{"formula": "Ca6Mg5Al", "sg": "C2/m, no. 12", "case": "substitutional manganese on the magnesium site (site 1 of 3), 1 in 10", "xc": "hybrid DFT (HSE06)", "density of electronic states g(E) within roughly 0.4 eV on either side of the Fermi level [states/eV per atom]": 0.573, "spin polarization around the Fermi energy [%]": -0.74, "total spin magnetic moment of the cell [μ_B]": 4.523, "maximum atom-resolved spin moment [μ_B]": 4.883}
{"formula": "A15 Mo3Sn", "sg": "Pm-3n, no. 223", "case": "substitutional lanthanum on the molybdenum site, 4.17% La", "xc": "hybrid DFT (HSE06)", "density of electronic states g(E) within roughly 0.4 eV on either side of the Fermi level [states/eV per atom]": 0.454}
{"formula": "GeSi6C", "sg": "Pmm2, no. 25", "case": "neutral vacancy on the silicon sublattice (site 4 of 6), 32-atom cell", "xc": "rev-vdW-DF2", "density of electronic states g(E) within roughly 0.4 eV on either side of the Fermi level [states/eV per atom]": 0.134}
{"formula": "Sc2TeSe", "sg": "P63/mmc", "case": "Cl substituting for Te, 1 in 8", "xc": "DFT (r2SCAN)", "density of electronic states g(E) within roughly 0.4 eV on either side of the Fermi level [states/eV per atom]": 0.506}
{"formula": "Co2Ga3", "sg": "P-3m1, no. 164", "case": "substitutional mercury on the gallium site (11-fold site), 5.56% Hg", "xc": "DFT (LDA)", "density of electronic states g(E) within roughly 0.4 eV on either side of the Fermi level [states/eV per atom]": 0.815}
{"formula": "LaAgGa2In", "sg": "F222", "xc": "optPBE-vdW", "density of electronic states g(E) within roughly 0.4 eV on either side of the Fermi level [states/eV per atom]": 0.326}
{"formula": "Fe3Co2Ni7", "sg": "Pm", "case": "Zn substituting for Ni (site 3 of 4), 1 in 14", "xc": "HSE12", "remark": "doubtful: the cells may be in different spin or electronic states, so their differences needn't come from the stated change", "density of electronic states g(E) within roughly 0.4 eV on either side of the Fermi level [states/eV per atom]": 0.179, "spin polarization around the Fermi energy [%]": -3.41, "total spin magnetic moment of the cell [μ_B]": 36.75, "maximum atom-resolved spin moment [μ_B]": 3.455}
{"formula": "Zr5Te6", "sg": "P-3m1, no. 164", "xc": "HSEsol", "density of electronic states g(E) within roughly 0.4 eV on either side of the Fermi level [states/eV per atom]": 0.410}
{"formula": "BaPbTa15O32", "sg": "R3", "xc": "LAK", "density of electronic states g(E) within roughly 0.4 eV on either side of the Fermi level [states/eV per atom]": 0.167}
{"formula": "Ni6AgS8", "sg": "R-3, no. 148", "case": "substitutional selenium on the sulfur site (next to 1 Ag and 3 Ni), 1 in 16", "xc": "DFT (r2SCAN)", "density of electronic states g(E) within roughly 0.4 eV on either side of the Fermi level [states/eV per atom]": 0.530}
{"formula": "L12 TaRh3", "case": "substitutional tin on the tantalum site, 1 in 8", "xc": "hybrid DFT (HSE06)", "density of electronic states g(E) within roughly 0.4 eV on either side of the Fermi level [states/eV per atom]": 0.384}
{"formula": "Sr3ZrAl2O9", "sg": "P-3m1, no. 164", "case": "neutral vacancy on the oxygen sublattice (next to 1 Al and 1 Zr), 45-atom cell", "xc": "r²SCAN+rVV10", "density of electronic states g(E) within roughly 0.4 eV on either side of the Fermi level [states/eV per atom]": 0.431}